Simulation summary

Compound; Symmetry; Method; Remark; Average nearest-neighbor distance at the 12-coordinate Rn site [Å]
Rn; P63/mmc; HSE06+D3; doubtful: two programs disagree under rVV10; 4.773